Task: estimate the LAK on r2SCAN geometries result for an In atom (bonded to 6 O at 2.08 to 2.45 Å) in amorphous InGaZnO4 of low density (5.53 g/cm³) (defect-free, quenched sample 2) (remark: such values missed their lab check, which had only other elements; a learned potential made the glass).
Answer: quadrupole coupling C_Q of ¹¹⁵In 246 MHz